{"formula": "FrTiBr3", "sg": "C2/m", "xc": "r²SCAN+U+rVV10", "net magnetic moment μ [μ_B/atom]": 0.00}
{"formula": "cubic Cl8FeNa6", "sg": "Fm-3m", "xc": "r²SCAN+U", "net magnetic moment μ [μ_B/atom]": 0.00}
{"formula": "Hf3Fe2Cu", "sg": "P4/mmm", "xc": "r²SCAN", "net magnetic moment μ [μ_B/atom]": 0.00}
{"formula": "rhombohedral F2NiPt", "sg": "R-3m", "xc": "r²SCAN+U+rVV10", "net magnetic moment μ [μ_B/atom]": 0.63}
{"formula": "tetragonal GaLaZr", "sg": "P4/nmm", "xc": "r²SCAN", "net magnetic moment μ [μ_B/atom]": 0.00}
{"formula": "monoclinic NiCl2·2H2O", "sg": "C2/m", "xc": "r²SCAN+U+rVV10", "net magnetic moment μ [μ_B/atom]": 0.00}
{"formula": "monoclinic AgMn4O8", "sg": "C2/m", "xc": "r²SCAN+U", "net magnetic moment μ [μ_B/atom]": 1.00}
{"formula": "tetragonal Mg4MnPd5", "sg": "P4/mmm", "xc": "r²SCAN", "net magnetic moment μ [μ_B/atom]": 0.00}